Computed values

We ran rev-vdW-DF2 on CH3CN adsorbed on Al/Co-terminated CoAl(110) and found that its C–N bond length in the adsorbate is 1.31 Å.